Simulation summary

| crystal | symmetry | case | theory | remark | a_iso(⁶⁷Zn) [MHz] | ⁶⁷Zn anisotropic hyperfine constant b (A∥ = a + 2b) [MHz] |
|---|---|---|---|---|---|---|
| wurtzite ZnO | P63mc | N on O's site next to Na on Zn's site, charge -1, spin 1/2, about C3v symmetry, nucleus: Zn with 4 O at 1.97 to 2.00 Å, 2.89 Å from the atom with the most spin | DD-PBE0 on HSE06 geometries | the isotropic part lacks core polarization | -5.79 | 0.47 |